formula	symmetry	system	functional	remark	result
SnPtO4	Cmmm	+1.5% biaxial strain in the (100) plane, other dimensions held	rev-vdW-DF2	-	energy relative to the unstrained cell 8.250 meV/atom; mean in-plane stress, positive in tension 7.686 GPa
Hf4Ge3Sn	Cmm2, No. 35	-	r2SCAN meta-GGA	doubtful: two programs disagree under PBEsol	extinction coefficient at 193 nm 2.613